Task: estimate the HSE12 result for the (0 0 1) surface plane of monoclinic Ni6AuZn5 (space group P2/m) (18.7 Å film) (remark: doubtful: the cell's symmetry or starting geometry may have kept it from a lower structure).
Answer: work function 4.69 eV

Task: estimate the TASK result for a phosphorus dopant on a carbon site (site 3 of 5) in monoclinic TiSi4C5 (space group Cm) (6.67% P) (remark: doubtful: the moment doesn't fit the electron count, so bands are partly filled on this k-mesh).
Answer: cell spin magnetic moment 0.556 Bohr magnetons and largest local spin magnetic moment μ_spin 0.108 Bohr magnetons

Q: What does optB88-vdW give for LuTlPo2 (space group R-3m) (remark: without LO-TO splitting)?
A: The highest optical phonon frequency at Γ is 124 cm⁻¹.

Q: What does PBEsol give for the (100) surface of La4CoTe2 (space group I4/mmm) (9.7 Å film)?
A: The electronic density of states near the Fermi level (within about 0.2 eV) is 1.058 states/eV per atom.

Q: What does HSE06 give for monoclinic Mg3Cd4S6Se (space group Cm)?
A: The calculated widest DOS gap near the Fermi level EF is 2.595 eV and the calculated HOMO-LUMO gap is 2.595 eV.

Task: estimate the PBEsol result for the (0 1 0) surface plane of orthorhombic In2CrTeO8 (space group Cmmm) (6.9 Å film).
Answer: magnetization M 0.16 μB per atom

Q: What does r2SCAN give for an arsenic dopant on a phosphorus site in tetragonal MgPt5P (space group P4/mmm) (1 in 4)?
A: The a-axis lattice constant is 3.922 Å, the unit cell dimension c is 6.992 Å, the doped-site bond distance d_avg, averaged over the 8 nearest neighbours is 2.491 Å and the change in average atomic volume is 1.112 %.

Q: What does HSE06 give for the (1 0 0) surface plane of orthorhombic In3AsSSe2 (space group Pmn21) (4.1 Å film)?
A: The calculated E_gap is 2.81 eV.

Task: estimate the LDA result for the (1 0 0) surface plane of tetragonal CaCu2Al2 (space group P4/nmm) (6.2 Å film).
Answer: work function 3.84 eV

Q: What does HSEsol give for a platinum dopant on a bismuth site in kusachiite (copper bismuth oxide) (1 in 8) (remark: not the ground state)?
A: The cell spin magnetic moment is 3 Bohr magnetons and the largest local spin magnetic moment μ_spin is 0.651 Bohr magnetons.

Q: What does r2SCAN give for tetragonal Hf3ZrPt4Pd8 (space group I4/mmm)?
A: The electronic density of states near the Fermi level (within about 0.4 eV) is 0.364 states/eV per atom and the ΔE_mix vs. P4/mmm HfPtPd2 and P4/mmm ZrPtPd2 is 0.936 meV per atom.

Task: estimate the r2SCAN+SOC result for the (10-10) surface plane of trigonal Ti2TaRu6Al3 (space group P-3m1) (3.7 Å film).
Answer: work function 4.28 eV